DFT results

Compound  Space group  Case  Theory  Ionization energy [eV]
(0001)-oriented WAl₂O₆ surface  No. 162  outermost layer a half layer of Al, subsurface 3 O, from the bulk band edges  HSE06  9.73
(001)-oriented GaIn₂BiS₆ surface  No. 11  outermost layer S, subsurface S and Bi, from the bulk band edges  HSE06  6.63
(001)-oriented V₃MgY₄O₁₂ surface  No. 2  outermost layer 1.5 O (out of 2 O), subsurface MgV, from the bulk band edges  r2SCAN+U  4.22
MgB₇ (magnesium heptaboride)  No. 74  (010) face, outermost layer B, subsurface B and 3 B, from the bulk band edges  HSE06  5.06
(112̄0)-oriented GaBiTeO₆ surface  No. 149  outermost layer a half layer of O, subsurface a half layer of O and O, from the bulk band edges  r2SCAN  6.73
(102)-oriented C₁₂H₁₀O₂PbS₂ surface  No. 14  outermost layer a half layer of H, subsurface a half layer of H, a half layer of HC, a half layer of C, a half layer of CS, a half layer of C, a half layer of C, a half layer of O, a half layer of PbH₂C₂, a half layer of O, a half layer of C, a half layer of C, a half layer of CS, a half layer of C, a half layer of HC, a half layer of H, a half layer of H and H, from the bulk band edges  HSE06  5.29
(211)-oriented InKTe₂ surface  No. 140  outermost layer KIn, subsurface Te, from the bulk band edges  r2SCAN+rVV10  4.82
(111)-oriented Sc₂MnO₄ surface  No. 227  outermost layer a half layer of Sc, subsurface Mn, from the bulk band edges  r2SCAN+U  3.53